{"compound": "hexagonal Al3RhNiCoZr3", "space_group": "P-6, no. 174", "method": "DFT (r2SCAN)", "field gradient Vzz (Rh) [×10²¹ V/m²]": 18.1, "field gradient's asymmetry (Rh)": 0.00, "field gradient Vzz (Al) [×10²¹ V/m²]": 0.95, "field gradient's asymmetry (Al)": 0.48, "quadrupole coupling size (Al) [MHz]": 3.38, "highest NQR line (Al) [MHz]": 0.974}
{"compound": "monoclinic IrLaCa3", "space_group": "C2/m, no. 12", "method": "DFT (r2SCAN)", "bulk modulus [GPa]": 28}
{"compound": "tetragonal In2Zr9Sc", "space_group": "P4/mmm, no. 123", "method": "DFT (r2SCAN)", "volume [Å³/atom]": 22.7}
{"compound": "TbHoCl6", "space_group": "C2", "method": "r²SCAN+rVV10", "hole mass (at 3° from the normal to the ab plane) [m_e]": 0.89, "hole mass (at 3° from a) [m_e]": 4.5, "hole mass (along b) [m_e]": 5.0}
{"compound": "cubic SnCsCl3", "space_group": "Pm-3m, no. 221", "method": "r²SCAN+rVV10", "electron density of states mass [m_e]": 0.89, "effective density of conduction states at 300 K [per cm³]": 2.1e+19, "distance to the next conduction band [eV]": 0.00, "hole mass [m_e]": 0.093, "hole density of states mass [m_e]": 0.086, "effective density of valence states at 300 K [per cm³]": 6.4e+17}
{"compound": "monoclinic Ir3CaP2", "space_group": "C2/m, no. 12", "method": "DFT (r2SCAN)", "interband ε2 (0.5 eV)": 26, "interband ε2 (0.75 eV)": 23, "interband ε2 (1 eV)": 20, "interband ε2 (1.25 eV)": 22, "interband ε2 (1.5 eV)": 21, "interband ε2 (2 eV)": 18}
{"compound": "C8H7Cl2N3S", "space_group": "P-1", "method": "r²SCAN+rVV10", "nearest neighbours (H–N) [Å]": 1.01, "nearest neighbours (C–H) [Å]": 1.08, "nearest neighbours (C–N) [Å]": 1.29, "nearest neighbours (C–C) [Å]": 1.38, "nearest neighbours (C–S) [Å]": 1.69, "nearest neighbours (C–Cl) [Å]": 1.73}
{"compound": "monoclinic Os2La2Ge2C", "space_group": "C2/m, no. 12", "method": "DFT (r2SCAN)", "quadrupole coupling size (Ge) [MHz]": 46.5, "highest NQR line (Ge) [MHz]": 7.65, "field gradient Vzz (C) [×10²¹ V/m²]": -3.94, "field gradient's asymmetry (C)": 0.21}